Computed values

With DD-PBE0 on HSE06 geometries, we obtain for the Fe_Si defect in 3C-SiC (#216) (3C polytype, charge +2, spin 1, about Td symmetry, nucleus: Si with 4 C at 1.88 to 1.89 Å, 5.34 Å from the atom with the most spin, mean of 12 alike) (remark: may be spin-contaminated; the isotropic part lacks core polarization) a ²⁹Si isotropic hyperfine coupling constant of -0.89 MHz and an anisotropic HF interaction constant b for ²⁹Si (defined by A∥ = a + 2b) of -0.12 MHz.